Simulation summary

Q: What does WC give for Ru2AlGe [P4/mmm] (remark: doubtful: it includes the strain energy of another functional's geometry)?
A: The E$_{mix}$ (ref. RuAl and RuGe, both Pm-3m) is -35.47 meV atom⁻¹.